Q: What does r²SCAN+U+rVV10 give for C4H8K2N4NiO10 (P21/c)?
A: The m* of holes at 6° from the a-axis is 4.9 m_0 and the effective mass of holes at 6° to the ab-plane normal is 7.5 m_0.

Task: estimate the DFT (r2SCAN) result for Li2PuSbS4 (P2/m).
Answer: effective mass of holes at 18° to the c-axis 0.68 m_0, hole effective mass m_h* at 18° from the (100) normal 2.0 m_0 and hole effective mass along the b axis 2.2 m_0

Q: What does r²SCAN+U give for Rb2WF7 (Pmn21)?
A: The a-axis hole mass m_h,a is 18 m_0 and the m_h* along c is 18 m_0.

Q: What does DFT (r2SCAN) give for RbKUO4 (I4mm)?
A: The m_h (∥ ab) is 3.7 m_0 and the m_h* along c is 5.7 m_0.

Task: estimate the r²SCAN+U result for Mn2Si2O7 (Cmcm).
Answer: hole effective mass along the b axis 4.3 m_0, a-axis hole mass m_h,a 8.9 m_0 and m_h* along c 19 m_0

Task: estimate the r²SCAN+rVV10 result for C4H6CuO5 (Pmn21).
Answer: m_h* along c 9.7 m_0, a-axis hole mass m_h,a 21 m_0 and hole effective mass along the b axis 30 m_0

Task: estimate the r²SCAN+rVV10 result for Rb4ScPu3Se8 (R-3m).
Answer: m_h (∥ ab) 41 m_0

Q: What does r²SCAN+U give for Na2Li2NiTeO6 (C2)?
A: The hole effective mass along the b axis is 9.4 m_0, the hole mass 11° off [101] is 18 m_0 and the hole mass 12° off [10−1] is 24 m_0.